Calculated properties

Al₂BaCd₃Si₂SrZn in No. 1 by optB88-vdW (remark: doubtful: it includes the strain energy of another functional's geometry) => energy of mixing from Sr2ZnCd3Al2Si2 and Ba2ZnCd3Al2Si2 in the C2 structure 4.011 meV/atom